Formula, Symmetry, Case, Method, Remark, Result
interstitial H in a stack of amorphous SiO2 between TaN(001) electrodes with 4.0 more O per nm², -, "8.2 Å from the electrode's outer plane at interface 1, in the amorphous SiO2, 8.0×10¹³ per cm²", HSE, one site in one model, "number of electrons transferred from the defect to the electrode (Bader) -0.64; shortest bond length of the H atom, to Si 1.47 Å; Bader charge of the H atom -0.68 e"
octafluorocyclobutane adsorbed on bare anatase TiO2(101), -, "adsorbed without dissociation, 0.86/nm²", r2SCAN+rVV10, -, distortion energy of the surface on adsorption 0.01 eV; energy cost of distorting the adsorbate from its free geometry to its adsorbed geometry 0.02 eV; ΔE_int of the deformed adsorbate and slab -0.54 eV; nonlocal vdW term of the adsorption energy -0.29 eV
low-density a-InGaZnO4 (ρ = 5.24 g/cm³), -, "O atom (bonded to 2 Ga and 1 Zn; 3.06 Å from the defect) at interstitial H (charge -1; as a hydroxyl; nearest metals Zn at 2.4 Å, In at 2.7 Å, Zn at 2.8 Å, In at 2.9 Å and In at 2.9 Å)", r²SCAN, "not checked against measurements; a learned potential made the glass; it may ionize in a larger cell; metals trap two of the electrons, and in HSE06 such forms are almost never as stable as charge +1; without the cell's charged background, about 0.2 eV higher per unit of positive charge; with the core hole its sign may differ", "initial-state O 1s core-level binding energy shift relative to the O average in the defect-free film 0.19 eV; ΔE_B(O 1s, initial state) with respect to the same site in the defect-free cell -0.05 eV"
α-quartz silica, P3_221, "Ga_Si-H_i complex, charge +1, spin 1/2, about C1 symmetry, nucleus: Si with 4 O at 1.60 to 1.64 Å, 3.86 Å from the atom with the most spin", HSE, "HSE06, which gave the structure, may spread the hole too far; the isotropic part lacks core polarization", ²⁹Si Fermi contact term 4.29 MHz; b(²⁹Si) (A∥ = a + 2b) -0.48 MHz
4H-silicon carbide, -, "N_i-N_i complex, 4H, charge state +1, S = 1/2, approximately C1 symmetry", r2SCAN on HSE06 geometries, this charge is never the stable one, total carbon spin population 0.42 electrons; total nitrogen spin population 0.36 electrons; total silicon spin population 0.22 electrons
reaction MoF6(g) + 3/2 CH3OH(g) → Mo(s) + 3/2 CO(g) + 6 HF(g), -, -, rev-vdW-DF2, "this method missed its lab check, putting depositions too far uphill", reaction energy from total electronic energies 3.80 eV; reaction free energy at 200 °C with each gas at 1 bar 0.16 eV; reaction free energy at 300 °C with each gas at 1 bar -0.53 eV; reaction free energy at 400 °C with each gas at 1 bar -1.23 eV
amorphous In-Ga oxide (In:Ga = 1:2), -, "O atom (bonded to 1 In and 2 Ga; 2.92 Å from the defect) at an O vacancy holding one H (charge -1; as H on metal; the missing O was bonded to 1 In and 3 Ga; nearest metals In at 2.0 Å, Ga at 2.1 Å, Ga at 2.2 Å, Ga at 2.4 Å and Ga at 3.2 Å)", HSE06 on r2SCAN geometries, "such values missed their lab check; a learned potential made the glass; metals trap two of the electrons, and in HSE06 such forms are almost never as stable as charge +1", ¹⁷O QCC (C_Q) 4.73 MHz
electron-induced loss of a singly charged bromine cation from gas-phase IrBr(CO)3 leaving neutral Ir(CO)3 and 2 free electrons, -, -, CCSD(T)//ωB97X-D3(BJ), not checked against measurements, 0 K thermochemical limit for the reaction 15.21 eV
(10-10) surface of AlN with one NH2 group bonded to each outermost aluminum and one hydrogen atom to each outermost nitrogen, -, "band of the Al-N stretch of NH bonded to Al and Hf (mixed with the motion of the slab's own bonds; one mode per cell) at the reacting site after the step N-H* + Hf(NMe2)4 → N-Hf(NMe2)3* + HNMe2, 0.9 nm² surface cell", r2SCAN+rVV10, not checked against measurements; noisy force constants; the product may have lower forms, IR intensity per cell from the dynamic dipole normal to the surface 47 km/mol
gaseous CoCl3, -, name: cobalt trichloride, CCSD(T)//ωB97X-D3(BJ), "not checked against measurements; not a one-electron transition, so may not be a spectrum's first strong band", VDE of the anion 4.88 eV
β-Si3N4(0001) with 6.0 × 10¹⁴ cm⁻² OH and 6.0 × 10¹⁴ cm⁻² NH, -, "reaction O-H* + Ru(cymene)(chd) → O-Ru(cymene)(chd·H)* (Ru(cymene)(chd) = (1,3-cyclohexadiene)(p-cymene)ruthenium), surface cell area 1.50 nm²", optB88-vdW//r2SCAN+rVV10, r2SCAN+rVV10 missed its lab check on barriers; a lower path may exist; the slab has a lower form, transition-state energy relative to the adsorbed state 1.41 eV; saddle-point energy relative to the isolated reactants 0.38 eV
Ti at the coincidence-site interface formed by Cu(111) and 3C-SiC(-1-1-1) with C termination, -, "Γ = 1/0.72 atoms/nm², 13:9 interface supercell, twisted by 13.9°, SiC lattice strained -1.4% and -1.4%", GGA-PBEsol, "not checked against measurements; an idealized interface, with no sites tried inside the SiC", energy change on moving the solute from a substitutional site in bulk Cu to the most stable segregation site -1.96 eV
gas-phase dissociative electron attachment e⁻ + InMe(NMe2) → InMe⁻ + NMe2, -, -, ωB97M-V//ωB97X-D3(BJ), not checked against measurements, 0 K thermochemical limit for the reaction 0.92 eV
C2H6* → 2 CH3* on Ru(10-15), -, -, RPBE//rev-vdW-DF2, "the reactant is unbound in this method, so this means little", transition-state energy relative to the adsorbed reactant 1.69 eV
TiO2 in the rutile structure with Sc on 2 of the Ti sites and 1 O site left vacant in 8 formula units, -, "lowest-energy configuration found, (001) film under 0% biaxial strain, space group Imm2, ideal rutile axes with a ≤ b", PBEsol on r2SCAN+rVV10 geometries, not checked against measurements, site-averaged aa component of the Ti Born effective charge tensor 5.36 e; average Born dynamical charge of Ti along b 5.36 e; site-averaged BEC of Ti along c 6.15 e; site-averaged aa component of the Sc Born effective charge tensor 4.18 e; average Born dynamical charge of Sc along b 4.18 e; site-averaged BEC of Sc along c 4.96 e
bare monoclinic WO3(001), -, "reaction MoO2Cl2 → MoO2Cl* + Cl* (dissociative adsorption), 1.08 nm² cell", transition-state theory on ωB97M-V//r2SCAN+rVV10, r2SCAN+rVV10 missed its lab check on barriers, log10 of the rate in s⁻¹ per unoccupied site for gas-phase reactant at 1 Torr crossing the barrier at 300 °C 3.8; log10 of the rate in s⁻¹ per unoccupied site for gas-phase reactant at 1 Torr crossing the barrier at 400 °C 3.2; log10(k/s⁻¹) from the adsorbed state at 100 °C 4.8; log10(k/s⁻¹) from the adsorbed state at 200 °C 6.3; log10(k/s⁻¹) from the adsorbed state at 300 °C 7.2; log10(k/s⁻¹) from the adsorbed state at 400 °C 7.8